DFT results

Formula  Space group  System  Functional  Result
ordered Zn₀.₆Mg₀.₄S₀.₂Te₀.₈  R3m, #160  -  SevenNet-l3i5 (machine-learned potential)  bulk modulus B0 41 GPa
Al₂S₂Se  Cc, #9  on the lattice of Ga2S2Se  r2SCAN  average nearest-neighbor distance at the 4-coordinate Al site 2.319 Å